Computed values

With WC, we obtain for Sc4Ru2PdGa (11-20) (No. 166) (4.5-Å-thick slab) (remark: doubtful: it includes the strain energy of another functional's geometry) a specific surface energy of 1.60 J m-2.
With SevenNet-l3i5 (machine-learned potential), we obtain for RbMnVCl6 (11-20) (No. 149) (9.5-Å-thick slab) (remark: doubtful: the cells may differ in a second way, such as a distortion that only some of them made, so their differences needn't come from the stated change) a specific surface energy of 0.15 J m-2.